Calculated properties

At the ωB97M-V/SMD//B3LYP-D4 level, the aqueous cleavage of the Hf-O bond of Hf(OH)3-OY(OH)2(H2O) (a cluster model of doped or mixed HfO2) by HCl (3 additional explicit water molecules, 1 M preassociated etchant, incoming ligand binds to the metal first) (remark: this method missed its lab check; includes the metal's uptake of water; the metal may hold too few waters; forms with a further bridge, which can be much lower, were left out) shows a Gibbs energy of the reactant complex relative to the separated reactants (25 °C) of -155.0 kJ/mol, a Gibbs energy of the first transition state relative to the separated reactants (Hf-Cl forms, 25 °C) of -141.6 kJ/mol, a Gibbs energy of the intermediate relative to the separated reactants (with the bond whole and a new group other than water on the metal, 25 °C) of -167.5 kJ/mol, a Gibbs energy of the second transition state relative to the separated reactants (Hf-O breaks, 25 °C) of -87.8 kJ/mol and a Gibbs energy of the product complex relative to the separated reactants (25 °C) of -99.6 kJ/mol.
At the LC-ωPBE-D3(BJ)/SMD//B3LYP-D4 level, the aqueous cleavage of the Hf-O bond of Hf(OH)3-OAl(OH)2(H2O) (a cluster model of doped or mixed HfO2) by HF (with 3 extra explicit water molecules and 1 M etchant, route where the new group first attaches to the metal) (remark: this method missed its lab check; includes the metal's uptake of water; the metal may hold too few waters; forms with a further bridge, which can be much lower, were left out) shows a Gibbs energy of the reactant complex relative to the separated reactants (25 °C) of -83.3 kJ/mol, a Gibbs energy of the first transition state relative to the separated reactants (Hf-F forms, 25 °C) of -39.4 kJ/mol, a Gibbs energy of the intermediate relative to the separated reactants (with the bond whole and a new group other than water on the metal, 25 °C) of -117.0 kJ/mol, a Gibbs energy of the second transition state relative to the separated reactants (Hf-O breaks, 25 °C) of -62.7 kJ/mol and a Gibbs energy of the product complex relative to the separated reactants (25 °C) of -113.9 kJ/mol.
At the r2SCAN-D4/SMD//B3LYP-D4 level, Ti-O bond breaking by HF2⁻(aq) in TiO2 modeled as a TiF3-OTi(OH)3 cluster (with 3 extra explicit water molecules and 1 M etchant, route where the new group first attaches to the metal) (remark: this method missed its lab check; includes the metal's uptake of water; the metal may hold too few waters; forms with a further bridge, which can be much lower, were left out) shows a Gibbs energy of the reactant complex relative to the separated reactants (25 °C) of -39.9 kJ/mol, a Gibbs energy of the first transition state relative to the separated reactants (Ti-F forms and H transfer, 25 °C) of -15.2 kJ/mol, a Gibbs energy of the first intermediate relative to the separated reactants (with the bond whole and a new group other than water on the metal, 25 °C) of -61.1 kJ/mol, a Gibbs energy of the second transition state relative to the separated reactants (Ti-F forms and H transfer, 25 °C) of -41.3 kJ/mol, a Gibbs energy of the second intermediate relative to the separated reactants (with the bond whole and a new group other than water on the metal, 25 °C) of -79.0 kJ/mol and a Gibbs energy of the third transition state relative to the separated reactants (H transfer, 25 °C) of -74.1 kJ/mol.
At the ωB97M-V/C-PCM//B3LYP-D4 level, H3O⁺-mediated Ga–P bond hydrolysis in Ga(OH)2(H2O)–PH2 (GaP cluster model) in aqueous solution (microsolvated by 6 additional H2O, c(etchant) = 1 mol/L, bond hydrolysis) (remark: this method missed its lab check; includes the metal's uptake of water; the metal may hold too few waters) shows a Gibbs energy of the reactant complex relative to the separated reactants (25 °C) of -42.9 kJ/mol, a Gibbs energy of the first transition state relative to the separated reactants (2 H transfers, 25 °C) of 31.2 kJ/mol, a Gibbs energy of the intermediate relative to the separated reactants (with the bond whole and no new group other than water on the metal, 25 °C) of -20.5 kJ/mol and a Gibbs energy of the product complex relative to the separated reactants (25 °C) of -33.0 kJ/mol.
At the ωB97M-V/SMD//B3LYP-D4 level, Si-O bond breaking by OH⁻(aq) in SiO2 modeled as a Si(OH)2F-OSi(OH)3 cluster (1 further explicit water, etchant at 1 mol/L, associative path) (remark: this method missed its lab check; with so few waters the separated reactants lie too high, so the etchant seems too reactive) shows a Gibbs energy of the reactant complex relative to the separated reactants (25 °C) of -62.4 kJ/mol, a Gibbs energy of the first transition state relative to the separated reactants (Si-O forms and H transfer, 25 °C) of -23.0 kJ/mol, a Gibbs energy of the intermediate relative to the separated reactants (adduct, 25 °C) of -62.2 kJ/mol, a Gibbs energy of the second transition state relative to the separated reactants (Si-O breaks, 25 °C) of -24.4 kJ/mol and a Gibbs energy of the product complex relative to the separated reactants (25 °C) of -47.5 kJ/mol.
At the LC-ωPBE-D3(BJ)/SMD//B3LYP-D4 level, Ge–O bond cleavage in GeCl(OH)2-OGeH3 (a cluster model of GeO2) by H2O2 in aqueous solution with the reagent's O–O bond left intact (microsolvated by 3 extra waters, 1 mol/L etchant, associative route) (remark: this method missed its lab check) shows a Gibbs energy of the reactant complex relative to the separated reactants (25 °C) of 19.3 kJ/mol, a Gibbs energy of the first transition state relative to the separated reactants (Ge-O forms and H transfer, 25 °C) of 46.1 kJ/mol, a Gibbs energy of the first intermediate relative to the separated reactants (adduct, 25 °C) of 42.8 kJ/mol, a Gibbs energy of the second transition state relative to the separated reactants (H transfer, 25 °C) of 46.6 kJ/mol, a Gibbs energy of the second intermediate relative to the separated reactants (adduct, 25 °C) of 41.9 kJ/mol and a Gibbs energy of the third transition state relative to the separated reactants (Ge-O breaks, 25 °C) of 55.7 kJ/mol.
According to PBE0-D3(BJ)/SMD//B3LYP-D4, the cleavage of the Si–N bond of Si(OH)2-NH in cyclic Si(OH)2NH(SiH2NH)2, a cluster model for silicon nitride, by aqueous OH⁻ (microsolvated by 3 extra waters, 1 mol/L etchant, associative route) (remark: this method missed its lab check) has a Gibbs energy of the reactant complex relative to the separated reactants (25 °C) of -2.2 kJ/mol, a Gibbs energy of the first transition state relative to the separated reactants (Si-O forms, 25 °C) of 50.9 kJ/mol, a Gibbs energy of the intermediate relative to the separated reactants (adduct, 25 °C) of 37.5 kJ/mol, a Gibbs energy of the second transition state relative to the separated reactants (Si-N breaks and 2 H transfers, 25 °C) of 51.8 kJ/mol and a Gibbs energy of the product complex relative to the separated reactants (25 °C) of -46.1 kJ/mol.
At the r2SCAN-D4/SMD//B3LYP-D4 level, aqueous-phase Si–N bond breaking by H3PO4 in silicon nitride modeled by the Si(NHSiH3)(NH2)2-NHSiH3 cluster (microsolvated by 3 extra waters, 1 mol/L etchant, associative route) (remark: this method missed its lab check) shows a Gibbs energy of the reactant complex relative to the separated reactants (25 °C) of -14.0 kJ/mol, a Gibbs energy of the first transition state relative to the separated reactants (Si-O forms, 25 °C) of 5.3 kJ/mol, a Gibbs energy of the first intermediate relative to the separated reactants (adduct, 25 °C) of -35.1 kJ/mol, a Gibbs energy of the second transition state relative to the separated reactants (2 H transfers, 25 °C) of -20.7 kJ/mol, a Gibbs energy of the second intermediate relative to the separated reactants (adduct, 25 °C) of -39.8 kJ/mol and a Gibbs energy of the third transition state relative to the separated reactants (Si-N breaks, 25 °C) of -26.3 kJ/mol.
According to ωB97M-V/C-PCM//B3LYP-D4, the aqueous oxidation of the Si-Si bond of Si(SiH3)(CH3)(OH)-SiH3 (a cluster model of silicon with carbon) by peracetic acid (with 3 extra water molecules treated explicitly, 1 mol L⁻¹ etchant, oxidation via a multistep mechanism) (remark: this method missed its lab check) has a Gibbs energy of the reactant complex relative to the separated reactants (25 °C) of 28.2 kJ/mol, a Gibbs energy of the first transition state relative to the separated reactants (Si-O forms, 25 °C) of 103.7 kJ/mol, a Gibbs energy of the intermediate relative to the separated reactants (adduct, 25 °C) of 55.7 kJ/mol, a Gibbs energy of the second transition state relative to the separated reactants (Si-O forms, Si-Si breaks, O-O breaks and H transfer, 25 °C) of 96.1 kJ/mol and a Gibbs energy of the product complex relative to the separated reactants (25 °C) of -522.8 kJ/mol.
At the ωB97M-V/C-PCM//B3LYP-D4 level, the aqueous cleavage of the Si-H bond of Si(OSiH3)3-H (a cluster model of silicon's native oxide) by HF2⁻ with NH4⁺ (reactants plus 3 explicit H2O, preformed etchant complex conc. 1 M, associative mechanism) (remark: this method missed its lab check) shows a Gibbs energy of the reactant complex relative to the separated reactants (25 °C) of 40.8 kJ/mol, a Gibbs energy of the first transition state relative to the separated reactants (Si-F forms, 25 °C) of 56.1 kJ/mol, a Gibbs energy of the intermediate relative to the separated reactants (adduct, 25 °C) of 38.9 kJ/mol, a Gibbs energy of the second transition state relative to the separated reactants (Si-F forms, Si-H breaks and H transfer, 25 °C) of 84.6 kJ/mol and a Gibbs energy of the product complex relative to the separated reactants (25 °C) of -82.4 kJ/mol.
According to ωB97M-V/C-PCM//B3LYP-D4, the aqueous cleavage of the B-O bond of B(OH)F-OSi(OH)3 (a cluster model of borosilicate glass) by H3PO4 (3 further explicit waters, etchant at 1 mol/L, associative path) (remark: this method missed its lab check) has a Gibbs energy of the reactant complex relative to the separated reactants (25 °C) of 28.1 kJ/mol, a Gibbs energy of the first intermediate relative to the separated reactants (adduct, 25 °C) of -1.0 kJ/mol, a Gibbs energy of the second transition state relative to the separated reactants (2 H transfers, 25 °C) of 38.6 kJ/mol, a Gibbs energy of the second intermediate relative to the separated reactants (adduct, 25 °C) of 43.4 kJ/mol, a Gibbs energy of the third transition state relative to the separated reactants (B-O breaks, 25 °C) of 47.8 kJ/mol and a Gibbs energy of the product complex relative to the separated reactants (25 °C) of 25.6 kJ/mol.
At the r2SCAN-D4/SMD//B3LYP-D4 level, the aqueous cleavage of the Si-H bond of Si(SiH3)(SnH3)(OH)-H (a cluster model of SiGeSn) by HF2⁻ (3 further explicit waters, etchant at 1 mol/L, direct path with no adduct) (remark: this method missed its lab check) shows a Gibbs energy of the reactant complex relative to the separated reactants (25 °C) of 14.4 kJ/mol, a Gibbs energy of the transition state relative to the separated reactants (Si-F forms, Si-H breaks and 3 H transfers, 25 °C) of 103.3 kJ/mol and a Gibbs energy of the product complex relative to the separated reactants (25 °C) of -66.6 kJ/mol.
According to r2SCAN-D4/SMD//B3LYP-D4, the aqueous cleavage of the Si-N bond of Si(NH2)2F-NHSiH3 (a cluster model of silicon nitride) by water (helped by H2PO4⁻) (3 further explicit waters, etchant at 1 mol/L, associative path) (remark: this method missed its lab check) has a Gibbs energy of the reactant complex relative to the separated reactants (25 °C) of 8.1 kJ/mol, a Gibbs energy of the first transition state relative to the separated reactants (Si-O forms, 25 °C) of 32.3 kJ/mol, a Gibbs energy of the first intermediate relative to the separated reactants (adduct, 25 °C) of 11.7 kJ/mol, a Gibbs energy of the second intermediate relative to the separated reactants (adduct, 25 °C) of -0.8 kJ/mol, a Gibbs energy of the third intermediate relative to the separated reactants (adduct, 25 °C) of -37.6 kJ/mol and a Gibbs energy of the fourth transition state relative to the separated reactants (H transfer, 25 °C) of -37.4 kJ/mol.
At the PBE0-D3(BJ)/SMD//B3LYP-D4 level, the aqueous cleavage of the Si-B bond of Si(OH)3-BH3⁻ (a cluster model of boron-doped silicon) by HF (3 additional explicit water molecules, 1 M etchant, direct pathway without adduct formation) (remark: this method missed its lab check) shows a Gibbs energy of the reactant complex relative to the separated reactants (25 °C) of 8.6 kJ/mol, a Gibbs energy of the first transition state relative to the separated reactants (H transfer, 25 °C) of 68.6 kJ/mol, a Gibbs energy of the intermediate relative to the separated reactants (with the bond whole, 25 °C) of 11.1 kJ/mol, a Gibbs energy of the second transition state relative to the separated reactants (Si-F forms and Si-B breaks, 25 °C) of 46.8 kJ/mol and a Gibbs energy of the product complex relative to the separated reactants (25 °C) of -98.3 kJ/mol.
According to ωB97M-V/SMD//B3LYP-D4, the aqueous oxidation of the Ge-H bond of Ge(GeH3)2(SiH3)-H (a cluster model of SiGe) by H2O2 (3 further explicit waters, etchant at 1 mol/L, one-step oxidation) (remark: this method missed its lab check) has a Gibbs energy of the reactant complex relative to the separated reactants (25 °C) of 26.3 kJ/mol and a Gibbs energy of the product complex relative to the separated reactants (25 °C) of -329.2 kJ/mol.
According to ωB97M-V/SMD//B3LYP-D4, neutral Ga–P bond hydrolysis in GaCl2(H2O)–PH2 (GaP cluster model) in water (pure-water hydrolysis, 3 explicit water molecules added) (remark: this method missed its lab check; includes the metal's uptake of water; the metal may hold too few waters) has a Gibbs energy of the reactant complex relative to the separated reactants (25 °C) of -4.7 kJ/mol, a Gibbs energy of the first transition state relative to the separated reactants (H transfer, 25 °C) of 59.1 kJ/mol, a Gibbs energy of the intermediate relative to the separated reactants (with the bond whole and no new group other than water on the metal, 25 °C) of 15.6 kJ/mol and a Gibbs energy of the product complex relative to the separated reactants (25 °C) of -7.6 kJ/mol.
At the PBE0-D3(BJ)/SMD//B3LYP-D4 level, the aqueous cleavage of the Si-O bond of Si(OSi(OH)3)2(OH)-OSi(OH)3 (a cluster model of SiO2) by OH⁻ (microsolvated by 3 extra waters, 1 mol/L etchant, associative route) (remark: this method missed its lab check) shows a Gibbs energy of the reactant complex relative to the separated reactants (25 °C) of -52.0 kJ/mol, a Gibbs energy of the first intermediate relative to the separated reactants (adduct, 25 °C) of 21.2 kJ/mol, a Gibbs energy of the second intermediate relative to the separated reactants (adduct, 25 °C) of 5.1 kJ/mol, a Gibbs energy of the third transition state relative to the separated reactants (Si-O breaks, 25 °C) of 21.8 kJ/mol and a Gibbs energy of the product complex relative to the separated reactants (25 °C) of -29.1 kJ/mol.
According to PBE0-D3(BJ)/SMD//B3LYP-D4, aqueous Ge–Ge bond scission in the Ge model cluster GeH2(GeH3)–GeH3 by H3PO4 (3 additional explicit water molecules, 1 M etchant, direct pathway without adduct formation) (remark: this method missed its lab check) has a Gibbs energy of the reactant complex relative to the separated reactants (25 °C) of 28.0 kJ/mol, a Gibbs energy of the first transition state relative to the separated reactants (Ge-O forms, Ge-Ge breaks and H transfer, 25 °C) of 168.2 kJ/mol, a Gibbs energy of the intermediate relative to the separated reactants (with the bond broken and a new group on the center, 25 °C) of 154.8 kJ/mol and a Gibbs energy of the product complex relative to the separated reactants (25 °C) of 40.7 kJ/mol.
At the LC-ωPBE-D3(BJ)/SMD//B3LYP-D4 level, Ge-Ge scission by OH⁻(aq) (Ge model cluster: Ge(GeH3)3-GeH3) (3 additional explicit water molecules, 1 M etchant, direct pathway without adduct formation) (remark: this method missed its lab check) shows a Gibbs energy of the reactant complex relative to the separated reactants (25 °C) of 28.3 kJ/mol, a Gibbs energy of the first transition state relative to the separated reactants (Ge-O forms, Ge-Ge breaks and H transfer, 25 °C) of 112.3 kJ/mol, a Gibbs energy of the intermediate relative to the separated reactants (with the bond broken and a new group on the center, 25 °C) of 114.2 kJ/mol, a Gibbs energy of the second transition state relative to the separated reactants (H transfer, 25 °C) of 132.0 kJ/mol and a Gibbs energy of the product complex relative to the separated reactants (25 °C) of 49.8 kJ/mol.
At the ωB97M-V/SMD//B3LYP-D4 level, Si–Si bond cleavage in the SiGeSn cluster model Si(SiH3)(SnH3)(OH)-SiH3 by F⁻ in aqueous solution (microsolvated by 3 extra waters, 1 mol/L etchant, associative route) (remark: this method missed its lab check) shows a Gibbs energy of the reactant complex relative to the separated reactants (25 °C) of 20.2 kJ/mol, a Gibbs energy of the first transition state relative to the separated reactants (Si-F forms, 25 °C) of 36.8 kJ/mol, a Gibbs energy of the first intermediate relative to the separated reactants (adduct, 25 °C) of 15.1 kJ/mol, a Gibbs energy of the second transition state relative to the separated reactants (Si-Si breaks, 25 °C) of 68.1 kJ/mol, a Gibbs energy of the second intermediate relative to the separated reactants (with the bond broken and a new group on the center, 25 °C) of 56.0 kJ/mol and a Gibbs energy of the third transition state relative to the separated reactants (H transfer, 25 °C) of 56.0 kJ/mol.
At the LC-ωPBE-D3(BJ)/SMD//B3LYP-D4 level, the aqueous cleavage of the Si-O bond of SiF3-OSi(OH)3 (a cluster model of SiO2) by water (helped by HF) (3 further explicit waters, etchant at 1 mol/L, associative path) (remark: this method missed its lab check) shows a Gibbs energy of the reactant complex relative to the separated reactants (25 °C) of 23.4 kJ/mol, a Gibbs energy of the first transition state relative to the separated reactants (Si-O forms and H transfer, 25 °C) of 30.6 kJ/mol, a Gibbs energy of the first intermediate relative to the separated reactants (adduct, 25 °C) of 18.3 kJ/mol, a Gibbs energy of the second intermediate relative to the separated reactants (adduct, 25 °C) of 12.3 kJ/mol, a Gibbs energy of the third intermediate relative to the separated reactants (adduct, 25 °C) of 31.7 kJ/mol and a Gibbs energy of the fourth transition state relative to the separated reactants (Si-O breaks, 25 °C) of 39.8 kJ/mol.
According to ωB97M-V/C-PCM//B3LYP-D4, Si–Si scission by aqueous NH4⁺/HF2⁻ in Si(SiH3)F2-SiH3 (Si cluster model) (reactants plus 3 explicit H2O, preformed etchant complex conc. 1 M, associative mechanism) (remark: this method missed its lab check) has a Gibbs energy of the reactant complex relative to the separated reactants (25 °C) of 23.2 kJ/mol, a Gibbs energy of the first transition state relative to the separated reactants (Si-F forms, 25 °C) of 22.6 kJ/mol, a Gibbs energy of the first intermediate relative to the separated reactants (adduct, 25 °C) of 6.0 kJ/mol, a Gibbs energy of the second intermediate relative to the separated reactants (with the bond broken and a new group on the center, 25 °C) of 57.5 kJ/mol, a Gibbs energy of the third intermediate relative to the separated reactants (with the bond broken and a new group on the center, 25 °C) of 51.8 kJ/mol and a Gibbs energy of the product complex relative to the separated reactants (25 °C) of -129.1 kJ/mol.
At the r2SCAN-D4/SMD//B3LYP-D4 level, the Si–C bond-breaking reaction of Si(OH)3-CH(SiH3)2 (a cluster modeling SiC or SiCO) with HF2⁻ in water (microsolvated by 3 extra waters, 1 mol/L etchant, associative route) (remark: this method missed its lab check) shows a Gibbs energy of the reactant complex relative to the separated reactants (25 °C) of 1.3 kJ/mol, a Gibbs energy of the first transition state relative to the separated reactants (Si-F forms, 25 °C) of 50.6 kJ/mol, a Gibbs energy of the intermediate relative to the separated reactants (adduct, 25 °C) of 29.5 kJ/mol, a Gibbs energy of the second transition state relative to the separated reactants (Si-C breaks and H transfer, 25 °C) of 104.1 kJ/mol and a Gibbs energy of the product complex relative to the separated reactants (25 °C) of -89.7 kJ/mol.
According to ωB97M-V/SMD//B3LYP-D4, aqueous Si–N bond cleavage in Si(NH2)3-N(SiH3)2 (Si3N4 cluster model) by H2O with the assistance of H2SO4 (reactants plus 3 explicit H2O, preformed etchant complex conc. 1 M, associative mechanism) (remark: this method missed its lab check) has a Gibbs energy of the reactant complex relative to the separated reactants (25 °C) of -19.9 kJ/mol, a Gibbs energy of the first transition state relative to the separated reactants (Si-O forms, 25 °C) of -15.5 kJ/mol, a Gibbs energy of the first intermediate relative to the separated reactants (adduct, 25 °C) of -37.2 kJ/mol, a Gibbs energy of the second intermediate relative to the separated reactants (adduct, 25 °C) of -90.4 kJ/mol, a Gibbs energy of the third transition state relative to the separated reactants (H transfer, 25 °C) of -40.7 kJ/mol and a Gibbs energy of the third intermediate relative to the separated reactants (adduct, 25 °C) of -43.3 kJ/mol.